Within DFT-r2SCAN, rhombohedral Zr2Ta3Mo in R-3m is found to have an elastic constant (C11) of 234 GPa, an elastic constant (C12) of 126 GPa, an elastic constant (C13) of 130 GPa, an elastic constant (C33) of 274 GPa, an elastic constant (C44) of 44.3 GPa and an elastic constant (C14) of 8.2 GPa. orthorhombic Au3Sn2Ge in Cmc2_1 was studied in DFT-r2SCAN, where its volume equals 22.4 Å³ per atom. Within DFT-HSE06, Ag2C2O5 in P1 is found to have a calculated band gap of 3.60 eV. cubic Na4Ga3Ge3O12Cl in P-43n was studied in DFT-r2SCAN, where its elastic constant (C11) equals 75.6 GPa, its elastic constant (C12) equals 46.8 GPa and its elastic constant (C44) equals 26.5 GPa.